Calculated properties

LiHNb2O6 (#146)
functional: WC
enthalpy of formation: -2.33 eV atom⁻¹

TiCoAgAl (#99), (001) plane strained biaxially by -3.6%
functional: DFT-PBEsol
lattice parameter along the a axis: 2.738 Å
unit cell dimension c: 7.332 Å
mass per unit volume: 7.302 g/cm^3
mean nearest-neighbor separation: 2.529 Å
minimum first-shell distance around Al: 2.436 Å
maximum distance from Al to its first-shell neighbors: 3.073 Å

NiV2 (#225)
functional: DFT-PBE
remark: without LO-TO splitting
highest-frequency Γ mode without LO–TO splitting: 226 1/cm

La2Zr2O7 (Fd-3m), -2.4% uniaxial strain along [001]
functional: DFT-PBEsol
harmonic average of the effective mass of holes over crystal directions: 0.798 mₑ
elastic strain energy: 5.619 meV atom⁻¹
σ (uniaxial, tension positive): -5.084 GPa

Li2MnTa3O8 (R3m)
functional: MACE-MPA-0 (machine-learned potential)
stiffness matrix element C44: 15.24 GPa
ν_VRH: 0.356
polycrystalline longitudinal sound velocity: 4.230 km s⁻¹
isotropic aggregate V_S: 2.001 km s⁻¹
Debye temperature Θ_D from the average sound velocity: 292.9 K

hexagonal molybdenum monophosphide
functional: DFT-PBEsol
stiffness matrix element C13: 167.8 GPa
stiffness matrix element C33: 517.3 GPa
stiffness matrix element C44: 183.8 GPa

Pb3ZrTi2O9 (#25), (001) plane strained biaxially by -0.8%
functional: DFT-PBE
elastic strain energy: 0.545 meV atom⁻¹
mean in-plane stress (negative in compression): -0.842 GPa

Ge2SSe (#31), (010) plane strained biaxially by -1.5%
functional: rev-vdW-DF2
lattice parameter along the a axis: 3.728 Å
unit-cell edge length b: 10.88 Å
unit cell dimension c: 4.289 Å
mass per unit volume: 4.894 g/cm^3
mean nearest-neighbor separation: 2.508 Å
minimum first-shell distance around S: 2.447 Å